DFT results

Task: estimate the r2SCAN+rVV10 on rev-vdW-DF2 geometries result for one V atom on suspended single-layer 1H-TaS₂ with two vertically aligned S vacancies, one per face (remark: this method missed its lab check; noisy, as this method makes the sheet falsely magnetic).
Answer: depth of the deepest binding site below the free-atom energy (positive if bound) 4.74 eV, energy at the penetration transition state, referenced to the free atom -2.26 eV, energy at the most stable site relative to an adatom on the pristine sheet -0.21 eV and energy difference between the penetration transition state and an adatom on the pristine sheet, positive if the transition state is higher 2.28 eV

Task: estimate the HSE06+rVV10 on r2SCAN+rVV10 geometries result for one Ru atom on a free-standing 1H-MoSe₂ sheet with an O impurity on one Se site of the upper surface (remark: the same calculation in r2SCAN+rVV10 missed its lab check).
Answer: depth of the deepest binding site below the free-atom energy (positive if bound) 2.52 eV, energy at the penetration transition state, referenced to the free atom -0.88 eV, energy at the most stable site relative to an adatom on the pristine sheet -0.34 eV and energy difference between the penetration transition state and an adatom on the pristine sheet, positive if the transition state is higher 1.30 eV

Q: What does r2SCAN+rVV10 on rev-vdW-DF2 geometries give for lone manganese atom on a free-standing one-layer 1H-NbS₂ membrane with one missing S atom in the top face (remark: this method missed its lab check; noisy, as this method makes the sheet falsely magnetic)?
A: The depth of the deepest binding site below the free-atom energy (positive if bound) is 3.45 eV, the energy at the penetration transition state, referenced to the free atom is -0.77 eV, the energy at the most stable site relative to an adatom on the pristine sheet is 0.27 eV and the energy difference between the penetration transition state and an adatom on the pristine sheet, positive if the transition state is higher is 2.94 eV.

Q: What does r2SCAN+rVV10 give for one iridium atom on free-standing graphene with a double vacancy whose 4 edge atoms are replaced by nitrogen (remark: this method missed its lab check)?
A: The depth of the deepest binding site below the free-atom energy (positive if bound) is 8.57 eV, the ΔE at the most stable site vs. bulk Ir is -0.99 eV and the energy at the most stable site relative to an adatom on the pristine sheet is -7.38 eV.

Task: estimate the PBEsol on rescaled r2SCAN geometries result for the F–F solute pair (both atoms on Cu lattice sites) in Cu (space group Fm3̄m) (periodic simulation cell of 108 sites) (remark: the same calculation in r2SCAN missed its lab check on indium's pairs in Cu and Ag; the two sharing one site, which wasn't tried, may be lower).
Answer: binding energy (most stable structure identified, positive for attraction and negative for repulsion) 0.530 eV

Q: What does HSE06+rVV10 on r2SCAN+rVV10 geometries give for Ni adatom on a free-standing 1H-MoTe₂ monolayer with a V_Te2 column vacancy (top and bottom Te of the same column missing) (remark: the same calculation in r2SCAN+rVV10 missed its lab check)?
A: The depth of the deepest binding site below the free-atom energy (positive if bound) is 3.08 eV and the energy at the penetration transition state, referenced to the free atom is -2.60 eV.

Q: What does r2SCAN+rVV10 on rev-vdW-DF2 geometries give for Cu adatom on a free-standing 1H-NbS₂ monolayer with a V_S2 column vacancy (top and bottom S of the same column missing) (remark: this method missed its lab check; noisy, as this method makes the sheet falsely magnetic)?
A: The depth of the deepest binding site below the free-atom energy (positive if bound) is 3.83 eV, the energy at the penetration transition state, referenced to the free atom is -2.55 eV, the energy at the most stable site relative to an adatom on the pristine sheet is -0.37 eV and the energy difference between the penetration transition state and an adatom on the pristine sheet, positive if the transition state is higher is 0.90 eV.

Task: estimate the rev-vdW-DF2 on r2SCAN+rVV10 geometries result for one Cs atom on free-standing graphene with a six-atom hole (one ring) (remark: the same calculation in r2SCAN+rVV10 missed its lab check).
Answer: depth of the deepest binding site below the free-atom energy (positive if bound) 3.28 eV, energy at the penetration transition state, referenced to the free atom -2.83 eV, energy at the most stable site relative to an adatom on the pristine sheet -1.75 eV and energy difference between the penetration transition state and an adatom on the pristine sheet, positive if the transition state is higher -1.30 eV

Task: estimate the RPBE on r2SCAN+rVV10 geometries result for single Cr atom on freestanding monolayer 1H-WSe₂ with a V_W defect (remark: the same calculation in r2SCAN+rVV10 missed its lab check).
Answer: depth of the deepest binding site below the free-atom energy (positive if bound) 8.37 eV and energy at the most stable site relative to an adatom on the pristine sheet -7.96 eV

Task: estimate the r2SCAN+rVV10 result for one Ca atom on a free-standing 1H-MoS₂ sheet with an O impurity on one S site of the upper surface (remark: this method missed its lab check; may not be converged).
Answer: depth of the deepest binding site below the free-atom energy (positive if bound) 2.66 eV, energy at the penetration transition state, referenced to the free atom 3.81 eV, ΔE at the most stable site vs. bulk Ca -0.43 eV, energy relative to bulk Ca at the transition state for passing through 6.05 eV, energy at the most stable site relative to an adatom on the pristine sheet -0.90 eV and energy difference between the penetration transition state and an adatom on the pristine sheet, positive if the transition state is higher 5.58 eV

Q: What does r2SCAN+rVV10 give for single Sb atom on freestanding monolayer 1H-WS₂ with one W and three adjacent S atoms removed from the upper face (remark: this method missed its lab check)?
A: The depth of the deepest binding site below the free-atom energy (positive if bound) is 2.52 eV, the energy at the penetration transition state, referenced to the free atom is -1.09 eV, the ΔE at the most stable site vs. bulk Sb is 0.27 eV, the energy relative to bulk Sb at the transition state for passing through is 1.70 eV, the energy at the most stable site relative to an adatom on the pristine sheet is -2.28 eV and the energy difference between the penetration transition state and an adatom on the pristine sheet, positive if the transition state is higher is -0.86 eV.

Q: What does rev-vdW-DF2 give for lone molybdenum atom on a free-standing one-layer 1H-NbS₂ membrane with one missing S atom in the top face (remark: the same calculation in r2SCAN+rVV10 missed its lab check)?
A: The depth of the deepest binding site below the free-atom energy (positive if bound) is 5.40 eV, the energy at the penetration transition state, referenced to the free atom is -3.54 eV, the ΔE at the most stable site vs. bulk Mo is 1.36 eV, the energy relative to bulk Mo at the transition state for passing through is 3.22 eV, the energy at the most stable site relative to an adatom on the pristine sheet is 0.10 eV and the energy difference between the penetration transition state and an adatom on the pristine sheet, positive if the transition state is higher is 1.97 eV.

Q: What does r2SCAN+rVV10 give for the system of one Se atom and an unsupported 1H-WS₂ monolayer with one vacant S site in its upper face (remark: barely checked against measurements)?
A: The E(host) + E(free atom) − E(host + atom) at the lowest-energy site is 5.32 eV.

Q: What does rev-vdW-DF2 on r2SCAN+rVV10 geometries give for lone gold adatom on suspended monolayer 1H-WSe₂ with one W vacancy and its entire first Se coordination shell of six atoms also vacant (remark: the same calculation in r2SCAN+rVV10 missed its lab check; the empty opening is metastable)?
A: The depth of the deepest binding site below the free-atom energy (positive if bound) is 5.04 eV and the energy at the most stable site relative to an adatom on the pristine sheet is -4.18 eV.

Task: estimate the HSE06+rVV10 on r2SCAN+rVV10 geometries result for one Co adatom on freestanding perfect 1H-WSe₂ monolayer with the in-plane lattice expanded by 4% biaxially (remark: the same calculation in r2SCAN+rVV10 missed its lab check).
Answer: depth of the deepest binding site below the free-atom energy (positive if bound) 1.77 eV and energy at the penetration transition state, referenced to the free atom -0.55 eV

Task: estimate the RPBE on rescaled r2SCAN geometries result for the Ti–Ti solute pair (both atoms on Mo lattice sites) in Mo (space group Im3̄m) (separated by 3.14 Å, their lattice sites by 3.15 Å, 4 host atoms adjacent to both, 108-site supercell) (remark: the same calculation in r2SCAN missed its lab check on indium's pairs in Cu and Ag).
Answer: binding energy of the complex (positive if association is favoured) -0.094 eV

Q: What does rev-vdW-DF2 on r2SCAN+rVV10 geometries give for a single W atom on unsupported pristine single-layer graphene at 6% equibiaxial tensile strain (remark: the same calculation in r2SCAN+rVV10 missed its lab check)?
A: The depth of the deepest binding site below the free-atom energy (positive if bound) is 1.63 eV and the energy at the penetration transition state, referenced to the free atom is 0.59 eV.

Task: estimate the HSE06+rVV10 on r2SCAN+rVV10 geometries result for lone cadmium atom on a free-standing one-layer 1T-PtSe₂ membrane with one missing Se atom in the top face (remark: the same calculation in r2SCAN+rVV10 missed its lab check).
Answer: depth of the deepest binding site below the free-atom energy (positive if bound) 1.64 eV, energy at the penetration transition state, referenced to the free atom 0.52 eV, energy at the most stable site relative to an adatom on the pristine sheet -1.38 eV and energy difference between the penetration transition state and an adatom on the pristine sheet, positive if the transition state is higher 0.77 eV

Q: What does RPBE on rescaled r2SCAN geometries give for the Mn-H pair (Mn on Al's site and interstitial H) in Al (space group Fm-3m) (108-site supercell) (remark: not checked against measurements; takes r2SCAN's k-mesh correction, which is too large for this functional; the functionals find different magnetic states; may not be converged with the k-mesh)?
A: The binding energy (most stable structure identified, positive for attraction and negative for repulsion) is 0.098 eV.

Task: estimate the rev-vdW-DF2 on r2SCAN+rVV10 geometries result for free-standing h-BN monolayer with one hexagonal ring removed and its 6 rim atoms each terminated with one H, plus one Zn adatom (remark: the same calculation in r2SCAN+rVV10 missed its lab check).
Answer: depth of the deepest binding site below the free-atom energy (positive if bound) 0.11 eV, energy at the penetration transition state, referenced to the free atom 1.39 eV, energy at the most stable site relative to an adatom on the pristine sheet 0.01 eV and energy difference between the penetration transition state and an adatom on the pristine sheet, positive if the transition state is higher 1.51 eV

Task: estimate the r2SCAN+rVV10 result for single Ta atom on freestanding pristine monolayer 1T-HfSe₂ (remark: this method missed its lab check; may not be converged).
Answer: depth of the deepest binding site below the free-atom energy (positive if bound) 4.80 eV, energy at the penetration transition state, referenced to the free atom -3.30 eV, ΔE at the most stable site vs. bulk Ta 3.51 eV and energy relative to bulk Ta at the transition state for passing through 5.01 eV

Task: estimate the HSE06+rVV10 on r2SCAN+rVV10 geometries result for one Ni atom on free-standing monolayer 1H-WSe2 with O in place of one Se of the upper face (remark: the same calculation in r2SCAN+rVV10 missed its lab check; a site away from the opening is lower).
Answer: depth of the deepest binding site below the free-atom energy (positive if bound) 1.77 eV and energy at the most stable site relative to an adatom on the pristine sheet 0.01 eV

Task: estimate the HSE06+rVV10 on r2SCAN+rVV10 geometries result for one Au atom on a free-standing 1H-MoTe₂ sheet with an O impurity on one Te site of the upper surface (remark: the same calculation in r2SCAN+rVV10 missed its lab check; a site away from the opening is lower).
Answer: depth of the deepest binding site below the free-atom energy (positive if bound) 1.23 eV and energy at the most stable site relative to an adatom on the pristine sheet 0.02 eV

Q: What does HSE06+rVV10 on r2SCAN+rVV10 geometries give for single Al atom on freestanding pristine monolayer 1T-ZrS₂ (remark: the same calculation in r2SCAN+rVV10 missed its lab check; may not be converged)?
A: The depth of the deepest binding site below the free-atom energy (positive if bound) is 2.23 eV and the energy at the penetration transition state, referenced to the free atom is 0.46 eV.

Q: What does PBEsol on rescaled r2SCAN geometries give for the N_i–N_i defect pair in Ru (space group P6₃/mmc) (separated by 3.54 Å, 1 host atom adjacent to both, 6 Ru around each N, 96-site supercell) (remark: not checked against measurements)?
A: The binding energy of the complex (positive if association is favoured) is -0.132 eV.

Q: What does r2SCAN+rVV10 give for single Sr atom on freestanding pristine monolayer 1T-ZrS₂ (remark: this method missed its lab check)?
A: The depth of the deepest binding site below the free-atom energy (positive if bound) is 4.14 eV and the ΔE at the most stable site vs. bulk Sr is -2.16 eV.

Q: What does rev-vdW-DF2 on r2SCAN+rVV10 geometries give for single Ti atom on freestanding monolayer 1H-WS₂ with one W and three adjacent S atoms removed from the upper face (remark: the same calculation in r2SCAN+rVV10 missed its lab check)?
A: The depth of the deepest binding site below the free-atom energy (positive if bound) is 7.36 eV, the energy at the penetration transition state, referenced to the free atom is -7.35 eV, the energy at the most stable site relative to an adatom on the pristine sheet is -5.19 eV and the energy difference between the penetration transition state and an adatom on the pristine sheet, positive if the transition state is higher is -5.19 eV.

Q: What does RPBE on r2SCAN+rVV10 geometries give for single Hf atom on freestanding pristine monolayer 1T-HfS₂ (remark: the same calculation in r2SCAN+rVV10 missed its lab check; may not be converged)?
A: The depth of the deepest binding site below the free-atom energy (positive if bound) is 4.19 eV and the energy at the penetration transition state, referenced to the free atom is -1.81 eV.

Q: What does r2SCAN+rVV10 give for one Al atom on a free-standing pristine WS₂ monolayer with the trigonal prismatic 1H structure (remark: this method missed its lab check)?
A: The depth of the deepest binding site below the free-atom energy (positive if bound) is 1.08 eV, the energy at the penetration transition state, referenced to the free atom is 3.12 eV, the ΔE at the most stable site vs. bulk Al is 2.65 eV and the energy relative to bulk Al at the transition state for passing through is 6.85 eV.

Q: What does RPBE on r2SCAN+rVV10 geometries give for one Sc atom on free-standing pristine monolayer 1H-WSe2 (remark: the same calculation in r2SCAN+rVV10 missed its lab check)?
A: The depth of the deepest binding site below the free-atom energy (positive if bound) is 0.91 eV and the energy at the penetration transition state, referenced to the free atom is 0.86 eV.

Q: What does RPBE on r2SCAN+rVV10 geometries give for one Nb atom on a free-standing pristine WS₂ monolayer with the trigonal prismatic 1H structure (remark: the same calculation in r2SCAN+rVV10 missed its lab check; a lower state that displaces an atom of the sheet isn't counted)?
A: The depth of the deepest binding site below the free-atom energy (positive if bound) is 1.60 eV.

Q: What does r2SCAN+rVV10 give for one V atom on free-standing graphene with a trivacancy (remark: this method missed its lab check)?
A: The depth of the deepest binding site below the free-atom energy (positive if bound) is 7.50 eV, the ΔE at the most stable site vs. bulk V is -2.59 eV and the energy at the most stable site relative to an adatom on the pristine sheet is -6.42 eV.